Computed values

1. Au1 S2 Sb1 (space group P-1, no. 2), antimony-site cadmium, 1/8 substitution: AM05 computed largest E<sub>g</sub> near the Fermi energy 0.737 eV, computed energy separation between the highest filled and lowest empty states 0.000 eV
2. Al6PAs5 (space group Cm), Ga substituting for Al (site 3 of 4), 1 in 18: HSE06@PBE computed largest E<sub>g</sub> near the Fermi energy 2.217 eV, computed energy separation between the highest filled and lowest empty states 2.217 eV
3. Ge1 Mo1 Zr1 (space group Pnma, no. 62): PET-MAD-S 1.6 (machine-learned potential) volume 18 Å3/atom
4. Ag2 Hg1 S2 Sn1 Te2 (space group C2, no. 5), mercury-site thallium, 1/4 substitution: HSE substitution energy 0.5 eV
5. ordered HfS<sub>1.5</sub>Se<sub>0.5</sub> (space group P-3m1, no. 164): r2SCAN+rVV10 computed bandgap 1.1 eV
6. Al1 Cl4 Cs1 (space group Pnma, no. 62), neutral aluminum vacancy, calculated in a cell of 24 atoms: DFT-LDA (remark: doubtful: the cell, or its vacuum, may be too small for this result) computed largest E<sub>g</sub> near the Fermi energy 2.029 eV, computed energy separation between the highest filled and lowest empty states 0.505 eV
7. Al5 Co4 Ni1 (space group P4/mmm, no. 123): r²SCAN density of states within about 0.2 eV of the Fermi energy 0.498 states/eV per atom
8. α-Ga<sub>2</sub>O<sub>3</sub>, gallium-site tantalum, 1/16 substitution: B1WC (remark: doubtful: the moment doesn't fit the electron count, so bands are partly filled on this k-mesh) computed largest E<sub>g</sub> near the Fermi energy 3.861 eV, computed energy separation between the highest filled and lowest empty states 0.000 eV, total magnetic moment per cell 1.75 μB, highest spin magnetic moment among all atomic sites 1.184 μB [experimental value: undoped Ga2O3 (α, corundum, R-3c): band gap = 5.1 eV]